Simulation summary

PBEsol predicts that epsilon-Co3N (uniaxial strain ∥ [0001]: +1.5%, transverse dimensions constant) (remark: without LO-TO splitting) has a highest Γ-point phonon frequency of 576 cm⁻¹.